First-principles data

Compound; Symmetry; System; Theory; Remark; Result
H-covered 3C-SiC(001)-2×1; -; "band of the bend of SiH bonded to two C and Si (the higher in wavenumber of 2 such; one mode per cell) at the reacting site after the step CH3(g) + H* → CH4(g) (at a surface Si atom), 1.5 nm² cell"; r2SCAN+rVV10; "not checked against measurements; the product may have lower forms; less sure, as it couples to atoms that were held"; infrared intensity (per cell, field normal to the surface) 0.0 km/mol
the reaction CH3CH2I* → CH3CHI* + H* on Ir(111) precovered with 2.9 PF3 per nm²; -; 1.03 nm² cell; harmonic transition-state theory on optB88-vdW//rev-vdW-DF2; "the same calculation in rev-vdW-DF2 missed its lab check on clean surfaces' barriers; an adsorbed state may be short-lived; further bonds break past the saddle"; log10 of the backward rate constant in s⁻¹ (300 °C, per site at unit coverages) 5.8
the gas-phase dissociation BCl2(NC4H8) → BCl2 + NC4H8; -; ligand: pyrrolidino; PBE0-D3(BJ)//ωB97X-D3(BJ); not checked against measurements; bond dissociation energy at 0 K 5.21 eV
gaseous SnH2Et2; -; name: diethyldihydridotin; G0W0@ωB97X-D3(BJ)//ωB97X-D3(BJ); not checked against measurements; "binding energy of occupied level 8 (counted from the highest, with levels of like energy grouped) 16.2 eV; binding energy of occupied level 9 (counted from the highest, with levels of like energy grouped) 20.2 eV; binding energy of occupied level 10 (counted from the highest, with levels of like energy grouped) 24.0 eV"
the gas-phase dissociative electron attachment e⁻ + Co(acac)(C4H6) → Co(C4H6)⁻ + acac; -; acac: acetylacetonato, ligand: butadiene; PBE0-D3(BJ)//ωB97X-D3(BJ); "not checked against measurements; a ground state's spin is unsure"; thermochemical threshold energy at 0 K 3.81 eV
inward diffusion of C at the Mo(100) surface; -; 1.3 C atoms/nm², from its most stable site up to 2.15 Å deep to that 2.15 to 4.3 Å deep; rev-vdW-DF2 + harmonic transition-state theory; this method missed its lab check; "log10 of the rate constant in s⁻¹ (200 °C) -9.0; log10 of the rate constant in s⁻¹ (300 °C) -5.1; log10 of the rate constant in s⁻¹ (400 °C) -2.4"
gaseous TiH2F; -; name: fluorodihydridotitanium; G0W0@ωB97X-D3(BJ)//ωB97X-D3(BJ); "not checked against measurements; an electronic state is unsure"; "binding energy of occupied level 7 (counted from the highest, with levels of like energy grouped) 15.8 eV; binding energy of occupied level 8 (counted from the highest, with levels of like energy grouped) 35.8 eV"
amorphous In-Zn oxide (In:Zn = 5:1); -; "O atom (bonded to 3 In; 3.34 Å from the defect) at an O vacancy holding two H (charge 0; as two H on metals; the missing O was bonded to 3 In; nearest metals In at 1.8 Å, In at 2.3 Å, In at 2.4 Å, In at 3.1 Å and In at 3.3 Å)"; HSE06 on r2SCAN geometries; "such values missed their lab check; a learned potential made the glass"; quadrupole coupling C_Q of ¹⁷O 5.13 MHz
H-terminated Ge(111) (one H per surface Ge atom); -; etch step (*Ge)GeBr3 + HCl(g) → *GeH + GeBr3Cl(g) (HCl breaking the last Ge-Ge back bond), 1.25 nm² cell; r2SCAN+rVV10; not checked against measurements; "adsorption energy before reaction (negative if bound) -0.25 eV; reaction energy (from the separated reactants to the separated products) 0.42 eV; reaction energy (from the separated reactants to the adsorbed products, before desorption) 0.09 eV; desorption energy of the gaseous product 0.33 eV"
K atom inserted into amorphous Ta39Al14N47; -; relaxed from the largest voids, mean over sites; PBEsol on r2SCAN geometries; "not checked against measurements; a learned potential made the glass"; solution energy (against bulk K) 1.96 eV
zircon (ZrSiO4); -; zirconium-site lanthanum complexed with zirconium-site lanthanum, charge +2, spin 2, about C2 symmetry, nucleus: Zr with 8 O at 2.05 to 2.30 Å, 2.11 Å from the atom with the most spin, mean of 2 alike; PBEsol on HSE06 geometries; the defect's images may have set the spin's place; "quadrupole coupling eQVzz/h of ⁹¹Zr 22.8 MHz; net spin on the atom (in its Voronoi cell) -0.012 electrons"
theta-Al2O3; -; oxygen vacancy, on the O site with 3 Al neighbours at a mean 1.79 Å, net spin 1 μB at charge +1 and 0 μB at charge 0, in a metastable form at charge +1; DD-r2SCAN; "one charge is never the lowest (negative U); such values missed their lab check"; "emission width at 0 K (electron capture at charge +1) 0.74 eV; emission width at 0 K (hole capture at charge 0) 0.74 eV"
the reaction 1/2 [RuF5]2(g) + 5/4 SiH4(g) → Ru(s) + 5/4 SiF4(g) + 5/2 H2(g); -; -; rev-vdW-DF2; this method missed its lab check, putting depositions too far uphill; "reaction free energy with each gas at 1 bar (200 °C) -11.03 eV; reaction free energy with each gas at 1 bar (300 °C) -11.25 eV; reaction free energy with each gas at 1 bar (400 °C) -11.46 eV"
AbC CbA-stacked SnSSe/PtSe2 heterobilayer with SnSSe on top, ordered S-Sn-Se from the bottom; -; sites lettered from the bottom, anions in capitals, strained to a common lattice; optB86b-vdW; "not checked against measurements; rough, as the gap is nearly or fully closed; sensitive to the choice of valence shells"; "energy relative to AbC AcB stacking 82.11 meV per unit cell; interlayer spacing between the facing atomic planes 3.643 Å"
Sc-doped GaP (F-43m, 7.7×10²⁰ cm⁻³, 3.12% of Ga sites substituted); -; periodic array of neutral dopants, at the undoped r2SCAN lattice, no spin-orbit coupling; TASK on r2SCAN geometries; not checked against measurements; "shift of the valence band edge on doping (aligned at the host's cores) -0.065 eV; spectral weight kept by the valence band edge 97 %; share of the valence band edge on Sc 3.1 %; shift of the conduction band edge on doping (aligned at the host's cores) -0.175 eV; spectral weight kept by the conduction band edge 58 %; share of the conduction band edge on Sc 36 %"
polar Pca2₁ Hf0.5Zr0.5O2 with anion-site C at 1.56% and charge-compensating O vacancies at 1.56% of the O sites; -; stress-free, one quasi-random Hf16Zr16CO62 cell, uniform polarization reversal with the polar and spacer layers swapping roles; DFT-LDA; not checked against measurements; "energy of the reversed state relative to the start, with the dopants left in place 19.1 meV per formula unit; spontaneous polarization (half the charge switched along c) 51.4 μC/cm²"
wurtzite AlN; -; aluminum-site germanium complexed with aluminum-site yttrium, charge +1; r2SCAN meta-GGA; such values missed their lab check, which had only other elements; "initial-state Al 2p binding-energy shift from the perfect crystal (one atom 3.5 Å from the defect's centre, the lower in value of 2 sorts there) 0.35 eV; initial-state Al 2p binding-energy shift from the perfect crystal (one atom 3.5 Å from the defect's centre, the higher in value of 2 sorts there) 0.59 eV; initial-state Al 2p binding-energy shift from the perfect crystal (mean over 3 atoms 4.1 Å from the defect's centre, the lower in value of 2 sorts there) 0.54 eV; initial-state Al 2p binding-energy shift from the perfect crystal (one atom 4.1 Å from the defect's centre, the higher in value of 2 sorts there) 0.59 eV; initial-state Al 2p binding-energy shift from the perfect crystal (one atom 4.2 Å from the defect's centre) 0.29 eV; initial-state Al 2p binding-energy shift from the perfect crystal (one atom 4.7 Å from the defect's centre) 0.32 eV"
surface decomposition of CH2* to CH* + H* on the Al termination of NiAl(100); -; -; harmonic transition-state theory on rev-vdW-DF2; this method missed its lab check on barriers; "log10 of the forward rate constant in s⁻¹ (200 °C) -2.3; log10 of the forward rate constant in s⁻¹ (300 °C) 0.5; log10 of the forward rate constant in s⁻¹ (400 °C) 2.5; log10 of the backward rate constant in s⁻¹ (300 °C, per site at unit coverages) -0.3"
Pt2Si; I4/mmm; in tension along [001], other stresses relaxed; RPBE; "not checked against measurements; in r2SCAN an instability sets in before the peak"; engineering tensile strain at the peak stress 37.5 %
ferroelectric orthorhombic HfO2; -; hafnium-site yttrium complexed with an interstitial hydrogen atom, in its lowest form at each charge; r2SCAN meta-GGA; not checked against measurements; "relaxation volume (charge +1, Fermi level at the valence band top) 8.8 Å³; relaxation volume (charge +1, Fermi level at the conduction band bottom) 10.5 Å³"
oxygen vacancy in amorphous Ga–Zn–O (Ga:Zn = 5:1); -; 174-atom sample no. 1; HISS + transition-state theory with r2SCAN prefactors; "a learned potential made the glass; not checked against measurements; corrected for the glass's own relaxation; a lower path may be missing"; "log10 of the defect's diffusivity in cm²/s (at 100 °C, Fermi level at the conduction band minimum, with trapping at charge 0) -42.6; log10 of the defect's diffusivity in cm²/s (at 200 °C, Fermi level at the conduction band minimum, with trapping at charge 0) -33.9; log10 of the defect's diffusivity in cm²/s (at 300 °C, Fermi level at the conduction band minimum, with trapping at charge 0) -28.3; log10 of the defect's diffusivity in cm²/s (at 400 °C, Fermi level at the conduction band minimum, with trapping at charge 0) -24.3"
tetragonal Hf0.5Zr0.5O2:Sc,Mo (P42/nmc, 12.5% Sc and 6.25% Mo relative to all cations); -; stress-free, one quasi-random Hf13Zr13Sc4Mo2O64 cell; r2SCAN+rVV10; -; "mean Bader charge of Sc 2.14 e; mean Bader charge of Hf 2.73 e; mean Bader charge of Zr 2.70 e; mean Bader charge of Mo 2.84 e; mean Bader charge of O -1.33 e"
10-cation-layer α-Ga2O3(10-10) slab (corundum, R-3c) in vacuum; -; indexed on a 5.0 × 5.0 × 13.4 Å cell, with 3 H2O taken up on each face per 67 Å² cell; r2SCAN+rVV10; not checked against measurements; "mean cation Bader charge in cation layer 1 (counted from the surface, mean of both faces) 1.94 e; mean cation Bader charge in cation layer 2 (counted from the surface, mean of both faces) 1.96 e; mean cation Bader charge in cation layer 3 (counted from the surface, mean of both faces) 1.97 e; mean cation Bader charge in cation layer 4 (counted from the surface, mean of both faces) 1.97 e; mean cation Bader charge in cation layer 5 (counted from the surface, mean of both faces) 1.98 e"
sellaite (MgF2); -; magnesium-site vanadium, with the pure elements as reservoirs; HSE06 hybrid DFT; "a hybrid suits this metal reservoir poorly; not checked against measurements"; "formation energy with Fermi level in mid gap 1.09 eV; most stable charge with Fermi level in mid gap 1 e; formation energy with Fermi level at valence band top (charge +2) -5.68 eV; formation energy with Fermi level at valence band top (charge +1) -3.64 eV; formation energy with Fermi level at valence band top (charge 0) 1.39 eV"
amorphous InGaO_x (In/Ga = 2/1); -; "In atom (neighbours O at 2.09, 2.12, 2.18 and 2.21 Å; H at 1.81 Å; nearest metal Ga at 3.20 Å; 1.81 Å from the defect) at an O vacancy holding two H (charge 0; as two H on metals; the missing O was bonded to 2 In and 2 Ga; nearest metals In at 1.9 Å, Ga at 2.1 Å, In at 2.1 Å, Ga at 2.9 Å and Ga at 3.4 Å)"; HSE06 ΔSCF on r2SCAN geometries; "not checked against measurements; a learned potential made the glass; includes a lasting rearrangement of the glass"; core-level In 3d binding-energy shift (relative to its element's mean in the defect-free film) 0.00 eV
elementary step SiH3N(CH3)2* → N(CH3)2* + SiH3* over the Si termination of NbSi2(10-12) covered by an additional 13.7 Si atoms per nm²; -; 1.53 nm² cell; harmonic transition-state theory on rev-vdW-DF2; "this method missed its lab check on clean surfaces' barriers; the surface itself rearranges; the layer has a lower arrangement that the search missed"; "log10 of the forward rate constant in s⁻¹ (200 °C) 6.9; log10 of the forward rate constant in s⁻¹ (300 °C) 7.8; log10 of the forward rate constant in s⁻¹ (400 °C) 8.5"
Cl/Si0.5Ge0.5(100)-(2×1) at a coverage of one Cl on each dimer atom; -; "etch step (*Ge)GeCl3 → *GeCl + GeCl2(g) (GeCl2 leaving; once the site has reacted with 2 HCl), at the Ge that starts bonded to Cl at 2.15, Cl at 2.15, Cl at 2.16 and Ge at 2.49 Å, whose 2.15 Å bond breaks, whose 2.49 Å bond breaks, 1.22 nm² cell"; rev-vdW-DF2//r2SCAN+rVV10; "r2SCAN+rVV10 missed its lab check on desorption; includes the strain of a crowded layer; may include the relief of strain in an etched pit; one random arrangement of the alloy"; "reaction energy (to the separated products) 0.31 eV; desorption energy of the gaseous product 0.39 eV"
amorphous In-Ga-Zn oxide (In:Ga:Zn = 4:2:3); -; "O atom (neighbours Zn at 1.90 Å (which has 4 O), Zn at 1.95 Å (4 O), In at 2.00 Å (4 O); 2.76 Å from the defect) at an O vacancy holding one H (charge 0; as H on metal; the missing O was bonded to 3 In; nearest metals In at 2.0 Å, In at 2.0 Å, In at 2.3 Å, Zn at 2.8 Å and Zn at 3.0 Å)"; LAK on r2SCAN geometries; "not checked against measurements; a learned potential made the glass; it may ionize in a larger cell; this form is never the stable one in HSE06"; "isotropic ¹⁷O hyperfine coupling -31.9 MHz; principal ¹⁷O hyperfine value (smallest in size) -18.7 MHz; principal ¹⁷O hyperfine value (middle in size) -18.8 MHz; principal ¹⁷O hyperfine value (largest in size) -58.1 MHz"
pristine GaN(10-10); -; "surface N atom (bonded to 3 Ga, and to C of the adsorbate; level with the adsorbate-free surface's top heavy atom) beside intact adsorbed RuCp2, coverage 1.01 per nm²"; r2SCAN on r2SCAN+rVV10 geometries; partly dissociated, with a bond stretched by over 18%; "Bader charge of N (ground state) -1.42 e; Bader charge of N (with the core hole, counting its charge) -1.27 e"
freestanding (101)-oriented tetragonal Hf0.5Zr0.5O2 (P42/nmc) thin film with a thickness of 6 cation layers; -; indexed on a 3.6 × 3.6 × 5.2 Å cell, Hf and Zr in alternate planes, with 2 H2O taken up on each face, doped with 1 Sr for Hf and 1 O vacancy per 45 Å² cell, dopants in the second cation layer at the face with the higher vacuum level before doping; r2SCAN on r2SCAN+rVV10 geometries; "not checked against measurements; includes a lasting rearrangement of the host"; solution energy (taking up rock-salt SrO and giving off monoclinic HfO2) -0.471 eV per Sr
gas-phase dissociative ionization e⁻ + ZrCl2(NEtMe) → ZrCl(NEtMe) + Cl⁺ + 2 e⁻; -; -; CCSD(T)//ωB97X-D3(BJ); "not checked against measurements; a ground state's spin is unsure"; thermochemical threshold energy at 0 K 18.36 eV
zinc-blende InP; F-43m; indium-site rhenium, net spin 1 μB at charge +1 and 0 μB at charge 0; HISS; such barriers missed their lab check, and real ones can be far lower; "classical capture barrier from the configuration-coordinate curves (electron capture at charge +1) 1.72 eV; Marcus capture barrier (electron capture at charge +1) 1.93 eV; classical capture barrier from the configuration-coordinate curves (hole capture at charge 0) 0.88 eV; Marcus capture barrier (hole capture at charge 0) 0.77 eV"